Hg3MgO3S [P3m1] by DFT (PBEsol) (remark: doubtful: the cell and its end members may not have kept one structure) → ΔE_mix vs. P3m1 MgHg3O4 and P3m1 MgHg3S4 139.8 meV per atom